{"compound": "hydroxylated (001) surface of anatase TiO2 with 4.7 terminal OH groups per nm²", "system": "surface O atom (bonded to Ti, and to Ti of the adsorbate; level with the adsorbate-free surface's top heavy atom; one of 2 alike) beside the adsorbed product of the step O-H* + O-TiI3* → (O)2TiI2* + HI (earlier: TiI4 binds at O-H and loses I as HI), surface concentration Γ = 0.78 nm⁻²", "method": "r²SCAN+rVV10", "remark": "the real surface's full reconstruction is left out; the product may have lower forms", "internuclear distance of the oxygen-titanium bond [Å]": 1.83, "O–Ti bond length to the adsorbate [Å]": 1.76}